DFT results

crystal & case & method & remark & result \\
\hline
amorphous oxide of In and Zn in the atomic ratio 1:1 & O atom (bonded to 2 In and 1 Zn; to 3 In and 1 Zn without the defect; 2.91 Å from the defect) at an O vacancy holding two H (charge 0; as two H on metals; the missing O was bonded to 3 In; nearest metals In at 1.9 Å, In at 2.3 Å, In at 2.4 Å, Zn at 3.2 Å and Zn at 3.3 Å) & HSE06 on r2SCAN geometries & such values missed their lab check; a learned potential made the glass; includes a lasting rearrangement of the glass & ¹⁷O quadrupolar coupling constant C_Q 1.52 MHz \\
hexagonal molybdenum(IV) telluride & interstitial iron atom & DFT-HSE06 & a lower state may be missing; less sure for a partly filled d or f shell; a charge may not be stable; this method missed its lab check & (2+/+) CTL above the VBM 0.15 eV; (2+/+) CTL below the CBM 1.06 eV; (0/2−) CTL above the VBM 0.96 eV; (0/2−) CTL below the CBM 0.25 eV \\